First-principles data

HSE06 run on Ga2Pd2YBa (11-20) surface (P-3m1), d_slab = 9.0 Å finished: vacuum work function = 3.12 eV
PET-OMAD-S (machine-learned potential) run on Ga2AlAg3S6 (P31m) finished: ΔHf = -0.52 eV atom⁻¹
r2SCAN run on LiH2N, sheet finished: calculated widest gap in the density of states around EF = 3.500 eV, calculated HOMO-LUMO energy gap ΔEHL = 3.500 eV
HSE06 run on PtSn3S7Se (Cm), point defect Sb_Sn (next to 6 S), 1 out of 6 finished: calculated HOMO-LUMO energy gap ΔEHL = 0.000 eV
HSE06 run on InAg2MgBa (100) surface (I-4m2), d_slab = 9.0 Å finished: density of electronic states g(E) within roughly 0.2 eV on either side of the Fermi level = 0.432 states/eV per atom
PBEsol run on ordered NbW0.8Mo0.2 (101) surface (P4/mmm), d_slab = 9.4 Å finished: surface energy γ = 3.53 J m⁻²
r2SCAN run on MgC2 (P42/mnm), point defect Cu_Mg, 1 out of 16 finished: substitutional energy = 3.13 eV
PBEsol run on InGaNAs (Cm), (010) surface, 3.7 Å film finished: calculated band gap Eg = 1.52 eV